DFT results

karrooite (magnesium dititanate) in Cmcm, no. 63
functional: r2SCAN meta-GGA
shear modulus G: 79 GPa
Young's modulus (Y): 207 GPa
experiment: Young's modulus 250 GPa (298 K)

cesium palladium sulfide (CsPd15S2) in P-3, no. 147
functional: r2SCAN meta-GGA
shear modulus G: 29 GPa
Young's modulus (Y): 78 GPa

zirconium tantalum carbide (Zr4Ta9C11) in P1, no. 1
functional: r2SCAN meta-GGA
shear modulus G: 173 GPa
Young's modulus (Y): 420 GPa

europium(II) metaborate (EuB2O4) in Pccn, no. 56
functional: r2SCAN meta-GGA
shear modulus G: 45 GPa
Young's modulus (Y): 118 GPa

intermetallic CoRh2Cd in Fm-3m, no. 225
functional: r2SCAN meta-GGA
shear modulus G: 46 GPa
Young's modulus (Y): 127 GPa

KSrAuTe in P4/mmm
functional: r²SCAN+rVV10
shear modulus G: 13 GPa
Young's modulus (Y): 35 GPa

ScWRu2 in Fm-3m
functional: r2SCAN meta-GGA
shear modulus G: 84 GPa
Young's modulus (Y): 225 GPa

LiSr2(SO4)2(OH) in P1, no. 1
functional: DFT (PBEsol)
shear modulus G: 25 GPa
Young's modulus (Y): 63 GPa

HfIr5Ga2 in I4/mmm
functional: DFT (PBEsol)
shear modulus G: 140 GPa
Young's modulus (Y): 359 GPa

Na2MgAl10O16F2 in P3m1, no. 156
functional: r2SCAN meta-GGA
shear modulus G: 49 GPa
Young's modulus (Y): 129 GPa

lead zirconium oxide (PbZr3O2) in P63/mmc, no. 194
functional: r2SCAN meta-GGA
shear modulus G: 34 GPa
Young's modulus (Y): 94 GPa

LiHoO2 in P21/c
functional: r2SCAN meta-GGA
shear modulus G: 53 GPa
Young's modulus (Y): 138 GPa

strontium nickel oxide (SrNiO2) in C2/c, no. 15
functional: r2SCAN meta-GGA
shear modulus G: 38 GPa
Young's modulus (Y): 97 GPa

Ca11LaCd10As9Se9 in Cm, no. 8
functional: r²SCAN+rVV10
shear modulus G: 31 GPa
Young's modulus (Y): 79 GPa

HfZrGe in P4/mbm
functional: r2SCAN meta-GGA
shear modulus G: 95 GPa
Young's modulus (Y): 231 GPa

zirconium tantalum carbide (Zr6Ta2C7) in Fm-3m, no. 225
functional: r2SCAN meta-GGA
shear modulus G: 163 GPa
Young's modulus (Y): 397 GPa